Computed values

- ThGeN [No. 11]: DFT-r2SCAN Fermi-level density of states g(E$_{F}$) in the presence of SOC 0.35 per eV per atom
- SnInZnSe$_{4}$ [No. 74]: r2SCAN+rVV10 density of states at the Fermi energy 0.28 per eV per atom
- Al$_{3}$AgY$_{3}$Ge$_{2}$ [No. 189]: DFT-r2SCAN density of states at the Fermi energy 0.39 per eV per atom
- PuSrN$_{2}$ [No. 166]: DFT-r2SCAN net spin moment 1.0 Bohr magnetons per atom
- Ti$_{4}$C$_{3}$ [No. 12]: DFT-r2SCAN absorption cross section per particle volume (C$_{abs}$/V) for a small sphere immersed in water, 400 to 700 nm 14 μm²/μm³, absorption cross section per particle volume (C$_{abs}$/V) for a small sphere immersed in water, 700 to 1350 nm 5.8 μm²/μm³
- AlCaB$_{14}$ [No. 74]: DFT-r2SCAN plasma energy 2.58 eV, v$_{F}$,rms 5.33 ×10⁵ m/s, ρλ 40.7 ×10⁻¹⁶ Ω m², min. plasma freq. 2.12 eV, highest plasma frequency ω$_{p}$ in any direction 2.97 eV, resistivity × MFP along the best axis 29.1 ×10⁻¹⁶ Ω m²
- Tl2CaGeBr6 [R3]: r2SCAN + spin-orbit coupling valence-band spin splitting Δ$_{v}$ 0.00 meV, linear-in-k valence-band spin-splitting parameter 0.06 eV Å, conduction-band spin splitting 14 meV, spin-splitting coefficient α$_{CB}$ 0.22 eV Å
- AgNd3Se7Si [P63, no. 173]: r2SCAN+rVV10 (remark: 4f levels left out) linear pressure coefficient of E$_{g}$ -24.2 meV/GPa, calculated V(dE_g/dV) 1.53 eV, calculated V(∂E$_{g}$^dir/∂V) 0.83 eV, inverse volume compressibility 63.4 GPa